Calculated properties

tetradymite-type Bi2TeSe2
functional: r²SCAN+rVV10
elastic constant (C11): 78.5 GPa
elastic constant (C12): 24.2 GPa
elastic constant (C13): 19.9 GPa
elastic constant (C33): 34.8 GPa
elastic constant (C44): 20.5 GPa
elastic constant (C14): -10.5 GPa